DFT results

## WS2, doped with 10^19.3 cm⁻³ Ta, grown at 600 °C with anion share 0.3 and 10^−3.5 bar of hydrogen, annealed at 425 °C
VASP (PBEsol with hybrid band edges) results
remark: hydrogen from H2 or its compound with the anion, whichever gives it the lower chemical potential; an upper limit
log₁₀ of the concentration of compensating charges in cm⁻³: 12